First-principles data

compound  space group  functional  result
CH3OSCl  P2_1/c  HSE06  calculated smallest direct gap 3.33 eV; calculated Eg^SOC 3.33 eV
Ba2Mg3ZnGe4  P-4m2  r²SCAN  unscreened intraband plasma energy 4.56 eV; lowest unscreened intraband plasma energy over electric-field directions 0.66 eV; lowest plasmon energy 11.94 eV; αs (opaque sample) 48 %; daylight transmission at 10 nm thickness 28 %; width of the energy range where the principal components of Re ε differ in sign 1.02 eV
Na9ScMo6O24  R-3  HSE06  calculated smallest direct gap 5.74 eV; calculated Eg^SOC 5.71 eV
CaGa2Al  Pnma  r²SCAN  Ca-3d N(EF) per eV per Ca atom 0.20; Ga-4s N(EF) per eV per Ga atom 0.018; Ga-4p N(EF) per eV per Ga atom 0.28; Al-3p N(EF) per eV per Al atom 0.18
MgVPd4  P4/mmm  r²SCAN  total magnetic moment per atom 0.00 μB per atom
LaFeGe2O7  P2_1/c  r²SCAN+U shifted to the HSE06 gap  refractive index in the long-wavelength limit 1.90; high-frequency relative permittivity 3.61; refractive index n (λ = 589 nm) 1.94; birefringence Δn at long wavelengths 0.087; Δn at 589 nm 0.099; Vd 30
CePt2In  P63/mmc  r²SCAN  Bader partial charge averaged over Ce sites 1.63 e; Bader partial charge averaged over Pt sites -1.11 e; Bader partial charge averaged over In sites 0.60 e
HoIrIn  P-62m  r²SCAN  modulus of rigidity 37.6 GPa; modulus of elasticity 102 GPa; transverse contraction ratio 0.36; calculated density 12.5 g/cc; bulk modulus −V(∂P/∂V) 122 GPa; universal elastic anisotropy index 0.31
KNaIn2Cl8  I-4  r²SCAN+rVV10  electric field gradient Vzz at K 0.024 ×10²¹ V/m²; asymmetry parameter of the electric field gradient at K 0.00; K quadrupolar coupling magnitude 0.036 MHz; highest K NQR frequency 0.018 MHz; electric field gradient Vzz at Na 0.135 ×10²¹ V/m²; asymmetry parameter of the electric field gradient at Na 0.00
lanthanum sesquichloride  C2/m  r²SCAN+rVV10  E_above_hull 47 meV atom⁻¹; cohesion energy 4.75 eV/atom; calculated density 4.16 g/cc
C15H13NiS4  P-1  r²SCAN+rVV10  enthalpy of formation 0.04 eV/atom
Cs2CdSnO4  I-4  r²SCAN  Bader partial charge averaged over Cs sites 0.84 e; Bader partial charge averaged over Cd sites 1.24 e; Bader partial charge averaged over Sn sites 2.32 e; Bader partial charge averaged over O sites -1.31 e
CsYAuTe3  Cmcm  r²SCAN+rVV10  centroid of the occupied Te 5s PDOS (EF = 0) -10.62 eV; Te 5p PDOS per atom integrated over occupied states 4.6; centroid of the occupied Te 5p PDOS (EF = 0) -1.90 eV
NaPb2ScO6  R3  HSE06  calculated smallest direct gap 2.04 eV; calculated Eg^SOC 2.00 eV; calculated minimum direct band gap with spin-orbit coupling 2.04 eV
Eu3MnO6  R-3  r²SCAN+U  product of resistivity and electron mean free path along the least favourable axis 166 ×10⁻¹⁶ Ω m²; transport spin polarization Pt 100 %
Ti3Fe4Si4  Immm  r²SCAN  maximum spin moment within an atomic sphere 2.09 μB; average spin splitting in the highest 1 eV of occupied states 0.069 eV; avg. spin splitting (CBM to CBM + 1 eV) 0.067 eV; maximum spin polarisation of the current 28 %; energy difference E_non-AM − EAM between the most stable non-altermagnetic and altermagnetic orders 2.0 meV per magnetic atom
CaIrAuGa2  P4/nmm  r²SCAN  Drude plasma energy ħΩ_p 4.94 eV; square root of the mean-square Fermi velocity 6.36 ×10⁵ m/s; product of resistivity and mean free path 13.6 ×10⁻¹⁶ Ω m²; minimum plasma frequency 3.84 eV; largest intraband plasma frequency 5.41 eV; figure of merit ρλ along the optimal transport axis 11.3 ×10⁻¹⁶ Ω m²
barium zirconium selenide  Pnma  r²SCAN+rVV10 shifted to the HSE06 gap  na(589 nm) 3.16; b-axis refractive index at 589 nm 3.68; nc(589 nm) 3.23
K2Zr(NH2)6  R-3c  r²SCAN  single-crystal elastic constant C11 42.7 GPa; single-crystal elastic constant C12 22.2 GPa; single-crystal elastic constant C13 11.8 GPa; single-crystal elastic constant C33 42.8 GPa; single-crystal elastic constant C44 9.6 GPa; single-crystal elastic constant C14 -0.1 GPa
C14H8N2  C2/c  HSE06  calculated band gap 3.66 eV
Ba3Al2As4  C2/c  r²SCAN+rVV10  hole effective mass mh* at 10° from the (001) normal 0.20 mₑ; mh* along b 1.3 mₑ; mh* (10° from a) 2.4 mₑ
CsRb4NaBi2  P-6m2  r²SCAN+rVV10  real permittivity ε′ at 633 nm 8.9; imaginary dielectric function ε2(633 nm) 6.4
ZnFe4F12  C2/m  r²SCAN+U shifted to the HSE06 gap  refractive index at 589 nm normal to the bc plane 1.57; b-axis refractive index at 589 nm 1.57; nc(589 nm) 1.66
SrNi2(PO4)2  P-1  r²SCAN+U  single-crystal elastic constant C44 59.0 GPa; single-crystal elastic constant C55 50.5 GPa; single-crystal elastic constant C66 56.6 GPa; single-crystal elastic constant C14 14.7 GPa; single-crystal elastic constant C15 18.7 GPa; single-crystal elastic constant C16 6.9 GPa